Simulation summary

DFT-r2SCAN predicts that a neutral vacancy on the Ge sublattice (V_Ge) in Ta2Ti2GeSi in P4mm (cell size N_atoms = 24) has a density of states within about 0.4 eV of the Fermi level of 0.722 states/eV per atom. v2-sregTM gives Ba3SnN in Pm-3m a density of states within about 0.4 eV of the Fermi level of 1.216 states/eV per atom. r2SCAN+rVV10 gives Ir replacing Rh (Ir_Rh) in RhZrMg in Pnma (1 of 8 replaced) a density of states within about 0.4 eV of the Fermi level of 0.565 states/eV per atom. r2SCAN+rVV10 gives Sn replacing Si (Sn_Si) (12-fold site) in Nb2Cr2C3Si in P3m1 (x_Sn = 16.7%) a density of states within about 0.4 eV of the Fermi level of 0.439 states/eV per atom, a spin polarisation near the Fermi level of 25.63 %, a net spin moment of the cell of 25.53 μB and a largest spin moment on one atom of 2.168 μB. r2SCAN+SOC predicts that a neutral vacancy on the Ti sublattice (V_Ti) (site 1 of 2) in Ti2Zr2HfN5 in I4mm (cell size N_atoms = 50) has a density of states within about 0.4 eV of the Fermi level of 0.348 states/eV per atom. DFT-r2SCAN predicts that AuCu7 in Fm-3m has a density of states within about 0.4 eV of the Fermi level of 0.302 states/eV per atom. DFT (LDA) gives a neutral vacancy on the Nb sublattice (V_Nb) (3-fold site) in Nb5B2As in Fmmm (cell size N_atoms = 32) a density of states within about 0.4 eV of the Fermi level of 0.422 states/eV per atom. TM gives Fe6B2Si in Immm a density of states within about 0.4 eV of the Fermi level of 0.809 states/eV per atom, a spin polarisation near the Fermi level of -25.14 % and a largest spin moment on one atom of 1.902 μB. rev-vdW-DF2 gives Ga2Ru8TaZr5 in P2/m a density of states within about 0.4 eV of the Fermi level of 0.293 states/eV per atom. DFT-r2SCAN predicts that B substituting for N in Zr3AlN in Cmcm (1 in 6) has a density of states within about 0.4 eV of the Fermi level of 0.579 states/eV per atom. DFT-PBEsol predicts that In replacing Sn (In_Sn) in SnCo2Mg in P4/mmm (1 of 8 replaced) has a density of states within about 0.4 eV of the Fermi level of 0.685 states/eV per atom, a spin polarisation near the Fermi level of -0.50 %, a net spin moment of the cell of 1.118 μB and a largest spin moment on one atom of 0.082 μB. r2SCAN+SOC gives Si substituting for C in Hf4C2SbTe in P-6m2 (1 in 8) a density of states within about 0.4 eV of the Fermi level of 0.334 states/eV per atom. DFT-PBEsol gives PdSi in P4/nmm a density of states within about 0.4 eV of the Fermi level of 0.262 states/eV per atom. r2SCAN+SOC gives a neutral vacancy on the Ag sublattice (V_Ag) in Ag2Pd4La in I4/mmm (cell size N_atoms = 28) a density of states within about 0.4 eV of the Fermi level of 0.395 states/eV per atom. OFR2 gives a neutral vacancy on the Sb sublattice (V_Sb) in YLa2Sb2 in P4/mbm (cell size N_atoms = 30) a density of states within about 0.4 eV of the Fermi level of 1.018 states/eV per atom. r2SCAN-L gives a neutral vacancy on the C sublattice (V_C) (next to 6 Zr) in ordered Hf0.5Zr0.5C in P-3m1 (cell size N_atoms = 36) a density of states within about 0.4 eV of the Fermi level of 0.154 states/eV per atom.